Calculated properties

Sn3SiO8 (Immm, no. 71) by GGA-PBEsol → calculated E_gap 1.39 eV
PtSeO3 (P21/m, no. 11) by mBEEF (remark: doubtful: it includes the strain energy of another functional's geometry) → E_form -0.64 eV/atom
VPt2S3Se3 (Cm, no. 8) by TASK → magnetic moment 0.11 μ_B/atom
NiSbO4 (I41md, no. 109) by rMS-RPBEl → magnetic moment 0.17 μ_B/atom
TlBr2I (P63/mmc, no. 194), Cl_I, 1 of 8 replaced by GGA-PBEsol → substitution energy 0.37 eV
(100) beta-PtO2 surface (Pnnm, no. 58), 11.2 Å thin film by SevenNet-l3i5 (machine-learned potential) → surface formation energy 1.34 J m-2
1T-NbS2 by rVV10 → atomic volume 19.9 Å³/atom
CuAu-type CuInS2, Br_S, 1 of 16 replaced by GGA-PBEsol → substitution energy 1.04 eV
Al6PAs5 (P-4m2, no. 115), neutral V_As (site 1 of 3), 48-atom supercell, referenced to the pure elements by PBEsol+D3 (remark: doubtful: it includes the strain energy of another functional's geometry) → defect formation energy 4.12 eV
intermetallic Y2Hf3Zn2 (R3m, no. 160), Al_Zn (next to 4 Hf, 4 Y and 3 Zn), 1 of 8 replaced by HSE → average DOS within approximately ±0.4 eV of the Fermi level 0.541 states/eV per atom
HfSn3S3Se5 (P3m1), Cl substituting for S (site 3 of 3), 1 in 9 by HSE06+D3(BJ) → calculated largest energy gap near the Fermi level 0.656 eV, calculated energy of the lowest unoccupied state relative to the highest occupied state 0.000 eV
LaHCl2 (R3m, no. 160), neutral V_La, 28-atom supercell by r2SCAN+D3(BJ) (remark: doubtful: differences from other cells or methods may come from unequal k-meshes, smearings or other settings) → maximum local spin moment 0.275 Bohr magnetons
(11-20) LaAgSeTe surface (R-3m, no. 166), 4.7 Å thin film by HISS → electron affinity (EA) 3.02 eV
Lu8C3N (R-3m, no. 166) by r²SCAN → average DOS within approximately ±0.4 eV of the Fermi level 0.495 states/eV per atom
manganese gallium boride MnGaB (Cmmm, no. 65), (110) surface plane, 11.1 Å thin film by HSEsol → calculated E_gap 0.00 eV
cesium barium cadmium selenide Cs2BaCd2Se4 (C2/m, no. 12), (010) surface plane, 6.7 Å thin film by r²SCAN → ionization potential 3.43 eV